First-principles data

[PBEsol] Si: silicon with 2 Al and 1 As added, and 1 Si removed, in charge state +2, structure 171426: energy from the start = -1.68 eV
[PBEsol] HfO2: the (−111) surface of monoclinic HfO2 with 3 F, 1 O and 2 H added, structure cb5dfe: energy from the start = -3.43 eV
[PBEsol] BN: monolayer hexagonal BN with 3 Si added, structure 85a205: energy from the start = -0.87 eV
[PBEsol] GaN + 1 Si − 2 Ga (charge −2, config. 107934): energy from the start = -0.62 eV
[DFT (r2SCAN)] SiO2: α-quartz with 1 N and 3 O added, in charge state −1, structure 5fa70c: energy from the start = -8.38 eV
[DFT (r2SCAN)] SiC: 4H-SiC with 2 C added and 1 Si removed, structure cca0ca: energy from the start = -4.04 eV
[PBEsol] Al2O3: α-Al2O3 with 1 Al, 1 F and 2 N added, and 3 O removed, in charge state +2, structure 2e7986: energy from the start = -2.52 eV
[PBEsol] Cu: the Cu(100) surface with 2 Cu and 1 Si added, structure a9ac6b: energy from the start = -0.62 eV
[PBEsol] Ge: germanium with 1 F and 1 Ge added, in charge state +1, structure b1667c: energy from the start = -0.04 eV